First-principles data

HfTi₂Sn₃B₂O₉N₂ (P312) by r²SCAN -> formation energy -2.32 eV/atom
Bi₁₅MoAs₈S₁₂ (P3m1) by r²SCAN+rVV10 -> volume 25.8 Å³/atom